1. α-CsPbCl3, n-type conduction: HSE06 + spin-orbit coupling Seebeck coefficient at 600 K and a carrier concentration of 1e+18 cm⁻³ -379 uV/K, Seebeck coefficient at 600 K and a carrier concentration of 1e+19 cm⁻³ -194 uV/K, Seebeck coefficient at 600 K and a carrier concentration of 1e+20 cm⁻³ -70 uV/K
2. BaYAgTeSe2 (space group No. 63), p-type transport: r2SCAN + spin-orbit coupling Seebeck coefficient at 600 K and a carrier concentration of 1e+18 cm⁻³ 544 uV/K, Seebeck coefficient at 600 K and a carrier concentration of 1e+19 cm⁻³ 348 uV/K, Seebeck coefficient at 600 K and a carrier concentration of 1e+20 cm⁻³ 170 uV/K, Seebeck coefficient at 600 K and a carrier concentration of 1e+21 cm⁻³ 54 uV/K
3. Li2CdSiO4 (space group No. 31), n-type conduction: r2SCAN + spin-orbit coupling Seebeck coefficient at 600 K and a carrier concentration of 1e+18 cm⁻³ -476 uV/K, Seebeck coefficient at 600 K and a carrier concentration of 1e+19 cm⁻³ -282 uV/K, Seebeck coefficient at 600 K and a carrier concentration of 1e+20 cm⁻³ -112 uV/K
4. CaZn7O8 (space group No. 156), p-type transport: HSE06 + spin-orbit coupling Seebeck coefficient at 600 K and a carrier concentration of 1e+18 cm⁻³ 777 uV/K, Seebeck coefficient at 600 K and a carrier concentration of 1e+19 cm⁻³ 579 uV/K, Seebeck coefficient at 600 K and a carrier concentration of 1e+20 cm⁻³ 382 uV/K, Seebeck coefficient at 600 K and a carrier concentration of 1e+21 cm⁻³ 192 uV/K
5. La2ZrS5 (space group Pnma), electrons: HSE06 + spin-orbit coupling Seebeck coefficient at 600 K and a carrier concentration of 1e+18 cm⁻³ -536 uV/K, Seebeck coefficient at 600 K and a carrier concentration of 1e+19 cm⁻³ -340 uV/K, Seebeck coefficient at 600 K and a carrier concentration of 1e+20 cm⁻³ -160 uV/K, Seebeck coefficient at 600 K and a carrier concentration of 1e+21 cm⁻³ -44 uV/K
6. Ba4AgSb3O12 (space group No. 229), p-type transport: r2SCAN + spin-orbit coupling (remark: The undoped crystal's own electrons and holes change the coefficient by 10 μV/K or more up to 10¹⁹ per cm³ at 600 K and up to 10²⁰ at 900 K, and the second set's often at heavier doping and lower temperature too. Those values, of which some even have their sign reversed, hang on the gap, and on giving electrons and holes the same relaxation time. r2SCAN usually makes a gap too narrow. HSE06 gives these bands a gap of 1.23 eV) Seebeck coefficient at 600 K and a carrier concentration of 1e+18 cm⁻³ -151 uV/K, Seebeck coefficient at 600 K and a carrier concentration of 1e+19 cm⁻³ 425 uV/K, Seebeck coefficient at 600 K and a carrier concentration of 1e+20 cm⁻³ 324 uV/K, Seebeck coefficient at 600 K and a carrier concentration of 1e+21 cm⁻³ 155 uV/K
7. La3NbO7 (space group No. 63), p-type transport: r2SCAN + spin-orbit coupling Seebeck coefficient at 600 K and a carrier concentration of 1e+18 cm⁻³ 712 uV/K, Seebeck coefficient at 600 K and a carrier concentration of 1e+19 cm⁻³ 513 uV/K, Seebeck coefficient at 600 K and a carrier concentration of 1e+20 cm⁻³ 317 uV/K, Seebeck coefficient at 600 K and a carrier concentration of 1e+21 cm⁻³ 136 uV/K
8. anti-Ruddlesden-Popper Sr4Sb2O, p-type transport: r2SCAN + spin-orbit coupling Seebeck coefficient at 600 K and a carrier concentration of 1e+18 cm⁻³ 557 uV/K, Seebeck coefficient at 600 K and a carrier concentration of 1e+19 cm⁻³ 361 uV/K, Seebeck coefficient at 600 K and a carrier concentration of 1e+20 cm⁻³ 178 uV/K, Seebeck coefficient at 600 K and a carrier concentration of 1e+21 cm⁻³ 47 uV/K
9. Tl3NbS4 (space group No. 217), n-type conduction: HSE06 + spin-orbit coupling Seebeck coefficient at 600 K and a carrier concentration of 1e+18 cm⁻³ -593 uV/K, Seebeck coefficient at 600 K and a carrier concentration of 1e+19 cm⁻³ -396 uV/K, Seebeck coefficient at 600 K and a carrier concentration of 1e+20 cm⁻³ -212 uV/K, Seebeck coefficient at 600 K and a carrier concentration of 1e+21 cm⁻³ -106 uV/K
10. AgCSO3F3 (space group No. 148), n-type conduction: HSE06 + spin-orbit coupling Seebeck coefficient at 600 K and a carrier concentration of 1e+18 cm⁻³ -607 uV/K, Seebeck coefficient at 600 K and a carrier concentration of 1e+19 cm⁻³ -408 uV/K, Seebeck coefficient at 600 K and a carrier concentration of 1e+20 cm⁻³ -211 uV/K, Seebeck coefficient at 600 K and a carrier concentration of 1e+21 cm⁻³ -47 uV/K
11. antiperovskite Sr3PN (space group No. 221), p-type transport: r2SCAN + spin-orbit coupling (remark: The undoped crystal's own electrons and holes change the coefficient by 10 μV/K or more up to 10¹⁸ per cm³ at 900 K, and the second set's often at heavier doping and lower temperature too. Those values hang on the gap, and on giving electrons and holes the same relaxation time. r2SCAN usually makes a gap too narrow. HSE06 gives these bands a gap of 1.29 eV) Seebeck coefficient at 600 K and a carrier concentration of 1e+18 cm⁻³ 597 uV/K, Seebeck coefficient at 600 K and a carrier concentration of 1e+19 cm⁻³ 401 uV/K, Seebeck coefficient at 600 K and a carrier concentration of 1e+20 cm⁻³ 214 uV/K, Seebeck coefficient at 600 K and a carrier concentration of 1e+21 cm⁻³ 87 uV/K
12. Li2PbO3 (space group C2/c), electrons: r2SCAN + spin-orbit coupling Seebeck coefficient at 600 K and a carrier concentration of 1e+18 cm⁻³ -469 uV/K, Seebeck coefficient at 600 K and a carrier concentration of 1e+19 cm⁻³ -275 uV/K, Seebeck coefficient at 600 K and a carrier concentration of 1e+20 cm⁻³ -109 uV/K
13. TmPdAs (space group Pnma), electrons: r2SCAN + spin-orbit coupling (remark: The undoped crystal's own electrons and holes change the coefficient by 10 μV/K or more up to 10¹⁹ per cm³ at 300 K, up to 10²⁰ at 600 K and up to 10²⁰ at 900 K, and the second set's often at heavier doping and lower temperature too. Those values hang on the gap, and on giving electrons and holes the same relaxation time. r2SCAN usually makes a gap too narrow. In the DFT code and without spin-orbit coupling, HSE06 gives these bands no gap) Seebeck coefficient at 600 K and a carrier concentration of 1e+18 cm⁻³ -11 uV/K, Seebeck coefficient at 600 K and a carrier concentration of 1e+19 cm⁻³ -30 uV/K, Seebeck coefficient at 600 K and a carrier concentration of 1e+20 cm⁻³ -138 uV/K, Seebeck coefficient at 600 K and a carrier concentration of 1e+21 cm⁻³ -89 uV/K
14. CdZn3Se4 (space group No. 115), n-type conduction: r2SCAN + spin-orbit coupling Seebeck coefficient at 600 K and a carrier concentration of 1e+18 cm⁻³ -317 uV/K, Seebeck coefficient at 600 K and a carrier concentration of 1e+19 cm⁻³ -141 uV/K, Seebeck coefficient at 600 K and a carrier concentration of 1e+20 cm⁻³ -43 uV/K
15. Cu4TiSe4 (space group I-42m), holes: r2SCAN + spin-orbit coupling (remark: The undoped crystal's own electrons and holes change the coefficient by 10 μV/K or more up to 10¹⁸ per cm³ at 900 K, and the second set's often at heavier doping and lower temperature too. Those values hang on the gap, and on giving electrons and holes the same relaxation time. r2SCAN usually makes a gap too narrow. HSE06 gives these bands a gap of 2.05 eV) Seebeck coefficient at 600 K and a carrier concentration of 1e+18 cm⁻³ 793 uV/K, Seebeck coefficient at 600 K and a carrier concentration of 1e+19 cm⁻³ 595 uV/K, Seebeck coefficient at 600 K and a carrier concentration of 1e+20 cm⁻³ 398 uV/K, Seebeck coefficient at 600 K and a carrier concentration of 1e+21 cm⁻³ 211 uV/K
16. skutterudite IrSb3, n-type conduction: r2SCAN + spin-orbit coupling (remark: The undoped crystal's own electrons and holes change the coefficient by 10 μV/K or more up to 10¹⁸ per cm³ at 600 K and up to 10¹⁹ at 900 K, and the second set's often at heavier doping and lower temperature too. Those values, of which some even have their sign reversed, hang on the gap, and on giving electrons and holes the same relaxation time. HSE06 gives these bands a gap of 0.70 eV) Seebeck coefficient at 600 K and a carrier concentration of 1e+18 cm⁻³ -424 uV/K, Seebeck coefficient at 600 K and a carrier concentration of 1e+19 cm⁻³ -318 uV/K, Seebeck coefficient at 600 K and a carrier concentration of 1e+20 cm⁻³ -178 uV/K, Seebeck coefficient at 600 K and a carrier concentration of 1e+21 cm⁻³ -100 uV/K